{"compound": "Si(001)-(2×1):H", "system": "reaction Sn (second layer) + Si (top layer) → Sn (top layer) + Si (second layer) (direct exchange between the top two layers; the two bonded atoms swap places directly, with no adatom or vacancy to help), 2.36 nm² surface cell", "method": "transition-state theory on HSE06-D3(BJ)//r2SCAN+rVV10", "remark": "not checked against measurements", "log10(k/s⁻¹) at 400 °C": -9.0, "log10(k/s⁻¹) at 600 °C": -3.7, "log10(k/s⁻¹) at 800 °C": -0.3, "log10(k/s⁻¹) at 1000 °C": 1.9}
{"compound": "monoclinic hafnium oxide", "space_group": "No. 14", "system": "Ta in an interstitial position, charge +2, spin 1/2, about C1 symmetry, nucleus: Ta with 7 O at 2.07 to 2.39 Å and 2 Hf at 2.54 to 2.76 Å, part of the defect and with the most spin", "method": "PBEsol on HSE06 geometries", "net spin within the atom's Voronoi cell [electrons]": 0.447}
{"compound": "amorphous indium gallium zinc oxide with an atomic ratio of In:Ga:Zn = 1:1:2", "system": "O vacancy (charge +1; the missing O was bonded to 1 In and 2 Ga; nearest metals Ga at 1.8 Å, Ga at 1.8 Å, In at 2.3 Å, Zn at 3.1 Å and Ga at 3.4 Å)", "method": "HSE06", "remark": "not checked against measurements; a learned potential made the glass", "relative energy referenced to the average of the two adjacent charge states (if positive, not stable at any Fermi level) [eV]": 0.97}
{"compound": "polar orthorhombic (Pca21) ZrO2 with Y on 6.25% of the cation sites, Ti on 3.12% of the cation sites and compensating vacancies on 1.56% of the O sites", "system": "stress-free, one quasi-random Zr29Y2TiO63 cell, uniform polarization reversal through the tetragonal structure", "method": "HSE06 on r2SCAN+rVV10 geometries", "remark": "not checked against measurements", "ferroelectric switching barrier [meV per formula unit]": 22.0}